Crystal, Symmetry, System, Theory, Remark, Full width at half maximum of the emission band at 0 K for hole capture at charge -2 [eV]
HfZrO4, Pc, "carbon at the oxygen position, on the O site with 2 Hf + 2 Zr neighbours at a mean 2.19 Å, net spin 1 μB at charge -1 and 0 μB at charge -2", HISS, one charge is never the lowest (negative U); the host also self-traps holes; such values missed their lab check, 0.51